Simulation summary

At the PBE+D4 level, the neutral Sb vacancy (V_Sb) (site 3 of 3) in BiSb₃SeTe₅ in Cm, monoclinic (supercell size: 30 atoms, reference: pure elements) (remark: doubtful: it includes the strain energy of another functional's geometry) shows a defect formation enthalpy ΔHf of 2.14 eV.